Calculated properties

Compound, Symmetry, Functional, States at the Fermi level [per eV per atom]
Ta7Nb9 intermetallic, #221, r²SCAN, 1.34
Sc2ZrPt intermetallic, #63, r²SCAN, 1.15
La3Y3Al22 intermetallic, #8, r²SCAN, 0.30
titanium indium antimonide (Ti8InSb2), #12, r²SCAN, 0.56